Calculated properties

1. V5Ba5O14 [P-3m1, trigonal], (11-20) face: r²SCAN adsorption energy of H by r2SCAN -0.855 eV, adsorption energy of CO by r2SCAN -1.44 eV, adsorption energy of H less that of CO by r2SCAN 0.59 eV
2. Ba(BrO3)2 [Fdd2]: HSE06 calculated band gap 6.40 eV